First-principles data

| Formula | Space group | Case | Method | Remark | Electron work function [eV] |
|---|---|---|---|---|---|
| BiSnCuCo | P3m1 | (11-20) facet, 8.1 Å thin film | DFT-LDA | - | 4.67 |
| CoFe<sub>4</sub> | P-3m1 | (0001) facet, 19.2 Å thin film | HSE06 hybrid DFT | - | 4.60 |
| YFePdSi2 | I-4m2 | (100) surface, 11.8 Å film | DFT-LDA | - | 4.13 |
| IrYb | - | film with its surfaces parallel to the (110) planes, roughly 12 Å in thickness, outermost Ir sites occupied by Pd | r2SCAN+SOC | doubtful | 3.11 |
| ordered In<sub>0.75</sub>Al<sub>0.25</sub>P | R-3m | (11-20) facet, 5.7 Å thin film | r2SCAN meta-GGA | - | 4.82 |
| AuY<sub>5</sub>Te<sub>4</sub> | I4/m | (001) facet, 9.1 Å thin film | r2SCAN+SOC | - | 3.14 |
| HfZr3N4 | P4/mmm | (110) surface, 9.1 Å film | DFT (PBEsol) | - | 2.20 |
| TiSnSSe3 | - | sheet | DFT (PBEsol) | doubtful | 5.69 |
| Cu<sub>2</sub>Sb<sub>2</sub>Se<sub>5</sub> | - | atomically thin sheet | HSE06 hybrid DFT | - | 5.83 |
| Ni<sub>2</sub>Pd<sub>4</sub>Ge<sub>2</sub>Si | Amm2 | (010) facet, 10.9 Å thin film | r2SCAN meta-GGA | - | 4.63 |
| SnIn<sub>5</sub> | R32 | (10-10) facet, 4.9 Å thin film | DFT (PBEsol) | - | 4.16 |
| Ga<sub>2</sub>Au<sub>2</sub>MgSr | P-3m1 | (10-10) facet, 15.4 Å thin film | TM | - | 4.28 |